First-principles data

Compound; Space group; System; Functional; Work function [eV]
Ba2Cu5Si2; C2/m; (001) surface; DFT-r2SCAN; 1.9